Within LAK on r²SCAN geometries, an O atom (bonded to 1 In, 1 Ga and 1 Zn; 2.93 Å from the defect) at an O vacancy (charge 0; the missing O was bonded to 1 In and 3 Zn; nearest metals In at 1.7 Å, Zn at 2.0 Å, Zn at 2.3 Å, Zn at 2.5 Å and Zn at 3.4 Å) in amorphous In-Ga-Zn oxide (In:Ga:Zn = 3:1:2) (remark: such values missed their lab check; a learned potential made the glass; it may ionize in a larger cell) is found to have a nuclear quadrupole coupling constant C_Q of ¹⁷O of 5.15 MHz.
Within B2GP-PLYP-D3(BJ)//ωB97X-D3(BJ), the gas-phase dissociative electron attachment e⁻ + BCl2(OPh) → BCl(OPh)⁻ + Cl (remark: not checked against measurements) is found to have a thermodynamic threshold (T = 0 K) of 4.02 eV.
Al substituting for Ni at the coincidence interface of NiAl(110) with bcc Ta(110) (interfacial area of 0.70 nm² per antisite, 2:3 surface-cell matching, rotated 0°, strains of 0.1% and 0.1% applied to Ta) was studied in RPBE (remark: not checked against measurements; an idealized interface, with no sites tried inside the Ta), where its solute binding energy at the most stable site relative to a substitutional site in bulk NiAl, negative if bound equals -0.47 eV.
Within r²SCAN+rVV10, the reaction SiH2Cl* → SiH2* + Cl* (further dissociation; following SiH2Cl2 → SiH2Cl* + Cl*; the grafted Si is bonded to three Ru of the surface) on bare Ru(0001) (1.01 nm² cell) (remark: not checked against measurements; a ligand had already left the adsorbed group, unlike in the equation; the starting fragment isn't quite the equation's) is found to have an E$_{rxn}$ of -0.33 eV and an energy of reaction to the product, lowest-energy site found of -0.53 eV.
NH$_{3}$/NbSi$_{2}$(10$\bar{1}$2) (Si-terminated) was studied in rev-vdW-DF2 (remark: this method missed its lab check on binding energies), where its ΔG$_{ads}$ (harmonic approximation, 200 °C, 10 Pa) equals 0.29 eV, its ΔG$_{ads}$ (harmonic approximation, 300 °C, 10 Pa) equals 0.51 eV and its ΔG$_{ads}$ (harmonic approximation, 400 °C, 10 Pa) equals 0.74 eV.
Within harmonic transition-state theory on optB88-vdW//rev-vdW-DF2, the decomposition of surface-bound SiFN(CH$_{3}$)$_{2}$ to surface-bound N(CH$_{3}$)$_{2}$ and SiF on silicon-terminated CoSi$_{2}$(111) (remark: the same calculation in rev-vdW-DF2 missed its lab check on barriers) is found to have a log₁₀ of the forward rate constant k$_{f}$ (s⁻¹) at 200 °C of 7.2, a log₁₀ of the forward rate constant k$_{f}$ (s⁻¹) at 300 °C of 8.2, a log₁₀ of the forward rate constant k$_{f}$ (s⁻¹) at 400 °C of 8.9 and a log10 k$_{b}$ (s⁻¹ per site, unit coverages) at 300 °C of 10.6.
Fe at an interstitial site neighboring a substitutional B atom in Si (silicon) (charge 0, C3v symmetry, local vibrational mode: the highest of 2 found about its light atoms) was studied in RPBE at r²SCAN's lattice (remark: further local modes may be missing), where its harmonic vibrational frequency (64-site supercell, single k-point) equals 639 cm⁻¹.
Within HSE06 on r²SCAN geometries (VASP), He_i at a (110) anti-phase boundary (APB) in GaP (gallium(III) phosphide) (space group No. 216) (with an in-plane translation away from the ideal structure, q = 0) (remark: not checked against measurements) is found to have a segregation energy at the lowest-energy site in the fault (negative = bound) of 0.029 eV and a minimum segregation energy among sites near the fault, negative if attractive of -0.010 eV.
Mn at the Cu(111)/α-quartz SiO$_{2}$(0001) coincidence interface with O-terminated SiO$_{2}$ (0.66 nm² of interface per solute atom, surface cell ratio 4:1, relative rotation 0°, residual SiO$_{2}$ strain 2.8% / 2.8%) was studied in DFT-PBEsol (remark: the same calculation in r2SCAN missed its lab check; an idealized interface, with no sites tried inside the SiO2; the fracture surfaces are metastable; the conductor would break within itself first; the bare oxygen-rich face may have a lower form), where its effect of solute on work of separation, per solute atom, Rice-Wang (positive = cohesion-enhancing, negative = embrittling), Cu-side fracture surface carrying the solute equals 0.92 eV.
interstitial H in amorphous In-Ga-Zn-O with an In:Ga:Zn atomic ratio of 1:1:2 (N = 162 atoms, sample 6, E$_{F}$ − E$_{CBM}$ = 0, with respect to ½H$_{2}$) was studied in DFT (r2SCAN) (remark: a learned potential made the glass; the activation energy is too high, to judge by measurements), where its combined formation (lowest) and long-range migration energy, E$_{f}$ + E$_{b}$, in the +1 charge state equals 0.09 eV.
Within rev-vdW-DF2, the cyclo[SiSiSi] surface species on iridium (111) (remark: this method missed its lab check; an adsorbate's atoms are at most weakly bonded to each other) is found to have an E$_{f}$ (vs. SiH$_{4}$(g), H$_{2}$(g)) of -4.45 eV.
the reaction SiHN(C(CH3)(NCH3))(CH3)* → Me-amd* + SiH* on Ni-terminated δ-Ni2Si(100) (axes b < a < c) (Me-amd: N,N'-dimethylacetamidinate) was studied in rev-vdW-DF2 (remark: not checked against measurements), where its ΔE of reaction with adsorbates at infinite separation equals 0.26 eV.
A Zn atom (neighbours O at 1.89, 1.90, 1.97 and 2.08 Å; nearest metal Ga at 2.80 Å; 2.67 Å from the defect) at interstitial H (charge 0; as H on metal; nearest metals Zn at 1.9 Å, Zn at 2.5 Å, Ga at 2.5 Å, Zn at 2.7 Å and Ga at 3.0 Å) in amorphous In-Ga-Zn oxide (In:Ga:Zn = 1:3:2) was studied in DFT (r2SCAN) (remark: a learned potential made the glass; the structure isn't a minimum in HSE06; the isotropic part lacks core polarization; this form is never the stable one in HSE06), where its isotropic ⁶⁷Zn hyperfine coupling constant equals -6.7 MHz, its ⁶⁷Zn hyperfine principal value (smallest in magnitude) equals -6.2 MHz, its principal value of A(⁶⁷Zn) with the second-largest magnitude equals -6.3 MHz and its zinc-67 principal hyperfine parameter A of largest magnitude equals -7.6 MHz.
Within PBE0-D3(BJ)//ωB97X-D3(BJ), the gas-phase dissociative electron attachment e⁻ + Si(vinyl)4 → Si(vinyl)3⁻ + C2H3 (remark: not checked against measurements) is found to have a thermodynamic threshold (T = 0 K) of 2.70 eV.
Within PBEsol + Landauer transport, Sn_Al at the Σ5(310)[001] STGB in NiAl (CsCl structure) (number of solute atoms per unit GB area = 3.86 nm⁻²) (remark: the same calculation in r2SCAN missed its lab check on pure metals' clean boundaries; may not be converged) is found to have an increase in resistance-area product over the clean boundary of 0.117 fΩ m², an area-normalized resistance of 0.673 fΩ m², an electron reflection coefficient R (mean) of 40.4 % and a conductance per area from the Landauer formula of 0.6000 ×10¹⁵ S/m².
HfO$_{2}$ with the monoclinic P21/c structure, Sr acceptors on 9.38% of the cation sublattice, O-site vacancies (4.69%) providing charge compensation (σ = 0, single SQS configuration, Hf$_{29}$Sr$_{3}$O$_{61}$) was studied in DFT (LDA) (remark: not checked against measurements), where its one third of the trace of the optical dielectric tensor equals 4.79.
Within hybrid DFT (HSE06), Li on Ga's site next to Li on Ga's site in beta-Ga2O3 (space group C2/m) (in its lowest form at each charge) (remark: not checked against measurements) is found to have a V$_{rel}$ (q = 0) of 7.6 Å3, a biaxial strain coefficient of the formation energy, (001) plane, tensile strain positive, charge state q = 0 of -283 meV/% and a formation energy change per unit tensile strain under [100] uniaxial stress, defect charge 0 of -202 meV/%.
Within DFT-PBEsol, Cu$_{2}$CaSi$_{2}$ (space group No. 139) (geometry optimized at the r²SCAN level) is found to have a resistivity–mean free path product for transport along a, constant-λ approximation of 14.0 ×10⁻¹⁶ Ω m², a ρ₀λ product along c (constant mean free path approximation) of 9.64 ×10⁻¹⁶ Ω m² and a resistivity scaling figure of merit ρλ (constant-λ approximation, from orientation-averaged σ) of 12.2 ×10⁻¹⁶ Ω m².
CH2C(CH2)N adsorbed on Ni/Si-terminated NiSi(111) precovered with 13.0 Si per nm² (1.16 nm² cell) was studied in rev-vdW-DF2 (remark: this method missed its lab check on clean surfaces; the surface itself rearranges), where its ΔΔE_ads vs. clean surface (positive = weaker binding) equals 0.35 eV.
the reaction CH2NH* → CH2N* + H* on Si-terminated PtSi(011) (axes b < a < c) was studied in rev-vdW-DF2, where its N-H bond length in the transition state (breaking bond) equals 1.49 Å, its magnitude of the TS imaginary frequency with the slab atoms held fixed equals 1384 cm⁻¹, its q$_{ads}$(TS), net Bader charge equals -0.59 e and its zero-point energy correction to the forward activation energy equals -0.19 eV.
AlCl3 adsorbed at the bare (-111) face of monoclinic ZrO2 (undissociated, 0.75 molecules/nm²) was studied in RPBE-D3//r²SCAN+rVV10 (remark: not checked against measurements; counts from the monomer, though the vapour can be largely dimers; at best metastable, as a reacted form is lower in r2SCAN+rVV10), where its adsorption energy (negative if bound) equals -2.88 eV.
thermal ALD of Al3Sc on Al/Sc-terminated Al3Sc(111) from Sc(N(CH3)2)3, then AlI3, then H2 (doses: 10 Pa for 2 s then 100 Pa for 10 s then 100 Pa for 10 s, with 5 s purges) was studied in a mean-field microkinetic model on rev-vdW-DF2 (worse than guessing on published processes) (remark: this model missed its lab check; growth from the precursor alone may be false; the model has no sink for the precursor's carbon, so any that stays limits growth; saturation is unsure, as dense layers rebuild the surface; etching, with solid C favoured; that may be false, as this functional puts deposition too far uphill; the outcome rests on a by-product's vapour pressure, which is very unsure), where its net growth per cycle of aluminum at a deposition temperature of 300 °C equals -3.9 atoms/nm² and its net growth per cycle of scandium at a deposition temperature of 300 °C equals -1.3 atoms/nm².
gaseous Ru(allyl)I(CO) (name: (allyl)(carbonyl)iodoruthenium) was studied in ωB97M-V//ωB97X-D3(BJ) (remark: not checked against measurements; probably a little low, as the bonds to iodine come out too short), where its vertical electron affinity equals 0.98 eV and its VDE (anion) equals 2.88 eV.
HfCl$_{4}$/fluorinated w-ZnO(10$\bar{1}$0) (11.9 F nm⁻²) (coverage 0.75 per nm², reacted: split into HfCl3 (on F, O and Zn) and Cl (on Zn), 1 Hf-Cl bond opened) was studied in ωB97M-V//r²SCAN+rVV10 (remark: not checked against measurements; the surface is metastable, as it has a lower form; other products may be lower), where its E$_{ads}$ for reactive adsorption from the gas phase (negative if exothermic) equals -3.15 eV.
gaseous MoCl5(OMe2)⁺ (singlet, cation of: pentachloro(dimethyl ether)molybdenum) was studied in ωB97X-D3(BJ), where its zero point energy (ZPE) equals 2.477 eV.
The reaction SiMe3(NMe2) → C5H14NSi* + H* (by C-H scission; SiMe3(NMe2) = (dimethylamino)trimethylsilane) on bare WC(0001), ending in W (0.88 nm² periodic slab model) was studied in RPBE//r²SCAN+rVV10 (remark: not checked against measurements), where its ΔE$_{r}$ for forming the adsorbed products from the non-interacting reactants, with the surface annealed equals -0.73 eV.
Within DFT (r2SCAN), a Re dopant on a Hf site in monoclinic hafnia (spin magnetic moments of 1 and 2 μB in charge states +2 and +1, respectively) (remark: such values missed their lab check) is found to have an E$_{rel}$ (q = +2, from the q = +1 geometry) of 0.85 eV, a Huang–Rhys factor for lattice relaxation after the charge-state change +1 → +2, evaluated in charge state +2 of 19, a ħΩ (charge +2, +2/+1 configuration coordinate) of 36 meV, an E$_{rel}$ (q = +1, from the q = +2 geometry) of 0.91 eV, a Huang–Rhys factor for lattice relaxation after the charge-state change +2 → +1, evaluated in charge state +1 of 21 and a ħΩ (charge +1, +2/+1 configuration coordinate) of 37 meV.
Within r²SCAN on HSE06 geometries, Re on Ga's site in InGaZnO4 (space group P2/m) (Ga and Zn ordered in rows, charge +3, spin 1/2, about Cs symmetry, nucleus: O with 1 Re at 1.81 Å and 2 Zn at 2.11 to 2.12 Å, 1.81 Å from the atom with the most spin) (remark: in a test radical the isotropic part was over 25% off the all-electron value) is found to have an isotropic hyperfine parameter a for ¹⁷O of -15.9 MHz and a ¹⁷O anisotropic HFCC A$_{aniso}$ (A∥ = A$_{iso}$ + 2A_aniso) of -20.9 MHz.
a single Mo atom on free-standing graphene with a divacancy co-doped by N and O alternating over its 4 rim sites (relaxed adsorption geometry) was studied in r²SCAN+rVV10, where its electrons lost by Mo according to Bader charge analysis equals 1.40 e, its shortest Mo–N distance d$_{min}$ equals 2.03 Å and its shortest Mo–O distance d$_{min}$ equals 2.06 Å.
a freestanding AlN thin film with (0001) orientation and 3 cation layers derived from the wurtzite structure (P63mc) (bare, faces named by its polarization as cut) was studied in r²SCAN+rVV10 (remark: not checked against measurements; the film left that phase as it relaxed, and what it became depends on the search), where its average bond length in cation layer 1 from the positive polar surface equals 1.811 Å, its average bond length in cation layer 2 from the positive polar surface equals 1.811 Å and its average bond length in cation layer 3 from the positive polar surface equals 1.811 Å.
Within transition-state theory on rev-vdW-DF2//r²SCAN+rVV10, the reaction O-H* + Hf(OiPr)4 → O-Hf(OiPr)3* + iPrOH (Hf(OiPr)4 = tetraisopropoxohafnium) at a full inhibitor layer of bis(dimethylamino)dimethylsilane (bound by SiMe2(NMe2)2 + H* → SiC4H12N* + C2H7N; 2.1 per nm²), less one molecule per cell, on amorphous SiO$_{2}$ with 4.1 OH/nm² (supercell area 1.45 nm², p$_{gas}$ = 10 Pa) (remark: not checked against measurements; an unconfirmed saddle; crowded by its periodic images; one patch of a glass that a learned potential made; the reference layer relaxed to a lower form; the separated products may be too high; the slab has a lower form; with estimated vibrations) is found to have a log10 of the site-normalised net rate (s⁻¹) at 150 °C, parallel reactions not considered of 3.9, a log10 of the site-normalised net rate (s⁻¹) at 250 °C, parallel reactions not considered of 2.6 and a log10 of the site-normalised net rate (s⁻¹) at 350 °C, parallel reactions not considered of 1.5.
A free-standing 1.23 nm diameter [10-10] nanowire of TaN (space group P-6m2) (56 atoms per repeat, as Ta28N28) was studied in PBEsol on rescaled r²SCAN geometries (remark: not checked against measurements), where its excess energy with respect to bulk at 0 K equals 0.787 eV atom⁻¹ and its surface excess energy based on nominal area at 0 K equals 3.63 J m⁻².